Simulation summary

rankinite (Ca3Si2O7), calculated at 600 K | DFT (r2SCAN) | lattice thermal conductivity within one 100 nm grain (a) 1.4 W/(m K) | lattice thermal conductivity within one 100 nm grain (b) 1.2 W/(m K) | lattice thermal conductivity within one 100 nm grain (c) 1.2 W/(m K)
La2TeS2 (space group No. 71), calculated at 300 K | r²SCAN+rVV10 | lattice thermal conductivity within one 100 nm grain (a) 3.1 W/(m K) | lattice thermal conductivity within one 100 nm grain (b) 2.5 W/(m K) | lattice thermal conductivity within one 100 nm grain (c) 1.4 W/(m K)
CaGeSeO6 (space group No. 149), calculated at 300 K | DFT (r2SCAN) | lattice thermal conductivity within one 100 nm grain (a) 11 W/(m K) | lattice thermal conductivity within one 100 nm grain (b) 11 W/(m K) | lattice thermal conductivity within one 100 nm grain (c) 4.4 W/(m K)
HfP2S6 (space group No. 84), calculated at 300 K | DFT (r2SCAN) | lattice thermal conductivity within one 100 nm grain (a) 0.88 W/(m K) | lattice thermal conductivity within one 100 nm grain (b) 0.88 W/(m K) | lattice thermal conductivity within one 100 nm grain (c) 1.0 W/(m K)
YAuO3 (space group No. 11), calculated at 600 K | DFT (r2SCAN) | lattice thermal conductivity within one 100 nm grain (a) 3.4 W/(m K) | lattice thermal conductivity within one 100 nm grain (b) 7.2 W/(m K) | lattice thermal conductivity within one 100 nm grain (c) 4.9 W/(m K)
Sr2MnHfO6 (space group No. 87), calculated at 600 K | r²SCAN+U | lattice thermal conductivity within one 100 nm grain (a) 2.2 W/(m K) | lattice thermal conductivity within one 100 nm grain (b) 2.2 W/(m K) | lattice thermal conductivity within one 100 nm grain (c) 2.4 W/(m K)
BiAlRhO6 (space group No. 163), calculated at 300 K | DFT (r2SCAN) | lattice thermal conductivity within one 100 nm grain (a) 6.7 W/(m K) | lattice thermal conductivity within one 100 nm grain (b) 6.7 W/(m K) | lattice thermal conductivity within one 100 nm grain (c) 6.8 W/(m K)
KTbGeS4 (space group No. 4), calculated at 600 K | r²SCAN+rVV10 | lattice thermal conductivity within one 100 nm grain (a) 0.75 W/(m K) | lattice thermal conductivity within one 100 nm grain (b) 0.65 W/(m K) | lattice thermal conductivity within one 100 nm grain (c) 0.37 W/(m K)
K2AgP (space group No. 63), calculated at 300 K | r²SCAN+rVV10 | lattice thermal conductivity within one 100 nm grain (a) 1.5 W/(m K) | lattice thermal conductivity within one 100 nm grain (b) 1.3 W/(m K) | lattice thermal conductivity within one 100 nm grain (c) 2.0 W/(m K)
Al2CrS4 (space group No. 82), calculated at 300 K | DFT (r2SCAN) | lattice thermal conductivity within one 100 nm grain (a) 3.9 W/(m K) | lattice thermal conductivity within one 100 nm grain (b) 3.9 W/(m K) | lattice thermal conductivity within one 100 nm grain (c) 3.7 W/(m K)
Mn2ZrGe4O12 (space group P4/nbm), at 300 K | r²SCAN+U | lattice thermal conductivity within one 100 nm grain (a) 2.6 W/(m K) | lattice thermal conductivity within one 100 nm grain (b) 2.6 W/(m K) | lattice thermal conductivity within one 100 nm grain (c) 3.4 W/(m K)
CaSnN2 (space group No. 166), calculated at 300 K | DFT (r2SCAN) | lattice thermal conductivity within one 100 nm grain (a) 12 W/(m K) | lattice thermal conductivity within one 100 nm grain (b) 12 W/(m K) | lattice thermal conductivity within one 100 nm grain (c) 6.8 W/(m K)
saltonseaite (K3NaMnCl6) (space group No. 167), calculated at 300 K | r²SCAN+U+rVV10 | lattice thermal conductivity within one 100 nm grain (a) 0.72 W/(m K) | lattice thermal conductivity within one 100 nm grain (b) 0.72 W/(m K) | lattice thermal conductivity within one 100 nm grain (c) 0.89 W/(m K)
NiS6F2 (space group No. 12), calculated at 300 K | r²SCAN+rVV10 | lattice thermal conductivity within one 100 nm grain (a) 2.5 W/(m K) | lattice thermal conductivity within one 100 nm grain (b) 0.72 W/(m K) | lattice thermal conductivity within one 100 nm grain (c) 0.51 W/(m K)
Ba3AlHO4 (space group No. 62), calculated at 300 K | DFT (r2SCAN) | lattice thermal conductivity within one 100 nm grain (a) 1.4 W/(m K) | lattice thermal conductivity within one 100 nm grain (b) 1.4 W/(m K) | lattice thermal conductivity within one 100 nm grain (c) 1.4 W/(m K)
ordered Mg0.5Hg0.5Se (space group No. 160), calculated at 300 K | r²SCAN+rVV10 | lattice thermal conductivity within one 100 nm grain (a) 1.7 W/(m K) | lattice thermal conductivity within one 100 nm grain (b) 1.7 W/(m K) | lattice thermal conductivity within one 100 nm grain (c) 0.54 W/(m K)